{"compound": "bare W(110) surface", "system": "reaction [C4H9S]* + Mo(cht)(CO)3 → [C4H9S]Mo(cht)(CO)2* + CO (Mo(cht)(CO)3 = tricarbonyl(cycloheptatriene)molybdenum) at a full inhibitor layer of butanethiol (bound by BuSH → C4H9S* + ½ H2; 6.1 per nm²), in-plane cell area 1.48 nm², pressure of the gas 10 Pa", "method": "transition-state theory on r2SCAN+rVV10", "remark": "not checked against measurements; from a constrained structure, not a true saddle; its electronic state is in doubt; with estimated vibrations", "log10 of the prefactor of the reaction from the adsorbed state in s⁻¹ at 250 °C": 9.4, "log10(k/s⁻¹) from the adsorbed state at 250 °C": -64.0}
{"compound": "Cu(100), with half a layer of Cl in fourfold hollows (c(2×2))", "system": "reaction Cl* + MoO2Cl2 → MoO2Cl3* (bound by one of its O in the place of that Cl), 1.01 nm² cell, gas at 10 Pa", "method": "transition-state theory on r2SCAN+rVV10", "remark": "this method missed its lab check on sticking probabilities; a higher saddle may lie on the way; the saddle may be that of another motion; with estimated vibrations", "log10 of the prefactor of the reaction from the adsorbed state in s⁻¹ at 250 °C": 11.5, "log10(k/s⁻¹) from the adsorbed state at 250 °C": 3.8}
{"compound": "amorphous HfO2 with 6.7 OH per nm², carrying the product of O-H* + Ru(PhEt)(Et-chd) → O-Ru(PhEt)(Et-chd·H)*", "system": "reaction Ru(PhEt)(Et-chd·H)* + H2 → Ru(Et-chd·H)(H2)* + PhEt (with further changes of bonds), 1.19 nm² cell, gas at 10 Pa", "method": "transition-state theory on r2SCAN+rVV10", "remark": "not checked against measurements; a lower path may exist; one patch of a glass that a learned potential made; the precursor's own reaction is doubtful; the saddle covers only part of the step; with estimated vibrations", "log10 of the prefactor of the reaction from the adsorbed state in s⁻¹ at 250 °C": 11.3, "log10(k/s⁻¹) from the adsorbed state at 250 °C": -0.8}
{"compound": "bare Ru(0001) surface", "system": "reaction [CH2O3S]H* + RuO4 → [CH2O3S]ORuO2(OH)* at a full inhibitor layer of methanesulfonic acid (bound by MeSO3H → CH3SO3* + ½ H2; 5.7 per nm²), in-plane cell area 1.57 nm², pressure of the gas 10 Pa", "method": "transition-state theory on r2SCAN+rVV10", "remark": "not checked against measurements; each molecule is taken to wait as the bound ion; the adsorbed precursor is ionized, so this holds only at about one per cell; with estimated vibrations", "log10 of the prefactor of the reaction from the adsorbed state in s⁻¹ at 250 °C": 10.9, "log10(k/s⁻¹) from the adsorbed state at 250 °C": -1.3}
{"compound": "amorphous SiO2 surface with an OH density of 4.1 nm⁻²", "system": "reaction Ru(tmm)(CO)3 → Ru(tmm)(CO)2* + CO (Ru(tmm)(CO)3 = tricarbonyl(trimethylenemethane)ruthenium) at a full inhibitor layer of octylphosphonic acid (bound by OctPO3H2 + OH* → PC8H18O3* + H2O; 4.1 per nm²), less one molecule per cell,, in-plane cell area 1.45 nm², pressure of the gas 10 Pa", "method": "transition-state theory on r2SCAN+rVV10", "remark": "not checked against measurements; a higher saddle may lie on the way; from a constrained structure, not a true saddle; one patch of a glass that a learned potential made; the reference layer relaxed to a lower form; the slab has a lower form; with estimated vibrations", "log10 of the prefactor of the reaction from the adsorbed state in s⁻¹ at 250 °C": 11.9, "log10(k/s⁻¹) from the adsorbed state at 250 °C": -10.5}
{"compound": "bare TiN(100)", "system": "reaction GaCl3 → GaCl2* + Cl* at a full inhibitor layer of butanethiol (bound by BuSH → C4H9S* + ½ H2; 5.6 per nm²), 1.78 nm² cell, gas at 10 Pa", "method": "transition-state theory on r2SCAN+rVV10", "remark": "not checked against measurements; from a constrained structure, not a true saddle; the inhibitors move aside, over an unknown barrier; the reference layer relaxed to a lower form; the top may be a constrained point on the way into the layer; with estimated vibrations", "log10 of the prefactor of the reaction from the adsorbed state in s⁻¹ at 250 °C": 12.1, "log10(k/s⁻¹) from the adsorbed state at 250 °C": -2.3}
{"compound": "bare Mo(110) surface", "system": "reaction MoF6 → MoF5* + F* at a full inhibitor layer of aniline (bound by aniline → C6H6N* + ½ H2; 2.6 per nm²), in-plane cell area 1.54 nm², pressure of the gas 10 Pa", "method": "transition-state theory on r2SCAN+rVV10", "remark": "not checked against measurements; each molecule is taken to wait as the bound ion; the adsorbed precursor is ionized, so this holds only at about one per cell; the inhibitors move aside, over an unknown barrier; with estimated vibrations", "log10 of the prefactor of the reaction from the adsorbed state in s⁻¹ at 400 °C": 12.3, "log10(k/s⁻¹) from the adsorbed state at 400 °C": 4.7}
{"compound": "dimerized Si(100)-(2×1) slab bearing one OH per dimer along one side of the row and one H per dimer along the other", "system": "reaction Si-H* + Ru(tmm)(CO)3 → Si-Ru(CO)3(tmm·H)* (Ru(tmm)(CO)3 = tricarbonyl(trimethylenemethane)ruthenium) at a full inhibitor layer of (dimethylamino)trimethylsilane (bound by SiMe3(NMe2) + H* → SiC3H9* + C2H7N; 3.4 per nm²), less one molecule per cell,, in-plane cell area 1.18 nm², pressure of the gas 10 Pa", "method": "transition-state theory on r2SCAN+rVV10", "remark": "not checked against measurements; with estimated vibrations", "log10 of the prefactor of the reaction from the adsorbed state in s⁻¹ at 250 °C": 12.4, "log10(k/s⁻¹) from the adsorbed state at 250 °C": -15.5}